Calculated properties

## cubic Os2ReHf3N [Fd-3m, No. 227]
r2SCAN meta-GGA results
calculated band gap: 0.0 eV

## Zr6GeN2Te [Pmmn]
r2SCAN meta-GGA results
calculated band gap: 0.0 eV

## orthorhombic AlLaSrBaO5 [Ima2, No. 46]
HSE06 hybrid DFT results
calculated band gap: 5.5 eV

## triclinic Hf5BeBa24O36 [P-1, No. 2]
r2SCAN0 results
calculated band gap: 2.9 eV

## NbTcOsAl [F-43m]
r2SCAN meta-GGA results
calculated band gap: 0.0 eV

## hexagonal Nb5N6 [P6_3/mcm, No. 193]
r2SCAN meta-GGA results
calculated band gap: 0.0 eV

## cubic Ta4HfLu3Ba8O24 [Pm-3m, No. 221]
r2SCAN meta-GGA results
calculated band gap: 0.0 eV

## TlScO2 [R-3m]
HSE06 hybrid DFT results
calculated band gap: 1.5 eV